First-principles data

a-InGaZnO<sub>4</sub>, O atom (bonded to 2 In and 2 Ga; to 2 In and 1 Ga without the defect; 2.24 Å from the defect) at an O vacancy (charge 0; the missing O was bonded to 2 Ga and 1 Zn; nearest metals Ga at 1.6 Å, Zn at 1.6 Å, Ga at 1.7 Å, Zn at 3.1 Å and In at 3.3 Å) / r2SCAN meta-GGA (remark: not checked against measurements; a learned potential made the glass; with the core hole its sign may differ) / ΔE<sub>B</sub>(O 1s, initial state) with respect to the pristine-film O average 0.52 eV / O 1s binding energy shift without final-state effects, relative to the same atom in the absence of the defect 0.35 eV